Calculated properties

formula  space group  theory  result
trigonal Ba7GeTa32O88  #149  HSE  theoretical band gap with SOC 4.12 eV
triclinic Sr16BeZn7P16  #1  HSEsol  theoretical band gap with SOC 1.40 eV; crystal density 4.00 g/cm3; ΔE vs. competing phases 11 meV atom⁻¹
triclinic ordered BiAl2Se3.875S0.125  #1  HSEsol  theoretical band gap with SOC 2.12 eV; crystal density 5.11 g/cm3; ΔE vs. competing phases 2 meV atom⁻¹
triclinic ordered Hf0.875Ti0.125O2  #2  HSE  theoretical band gap with SOC 4.57 eV
Sr24TaV15O64  R3m  HSE  theoretical band gap with SOC 5.28 eV
triclinic Mg8Cd15SnSe16S8  #1  HSEsol  theoretical band gap with SOC 1.31 eV; crystal density 4.64 g/cm3; ΔE vs. competing phases 65 meV atom⁻¹
Sr24Sn3GeO32  Pm-3m  r2SCANh  theoretical band gap with SOC 3.39 eV; crystal density 4.93 g/cm3; ΔE vs. competing phases 59 meV atom⁻¹
cubic InAl26P27  #216  B3LYP  theoretical band gap with SOC 2.95 eV; crystal density 2.40 g/cm3; ΔE vs. competing phases 4 meV atom⁻¹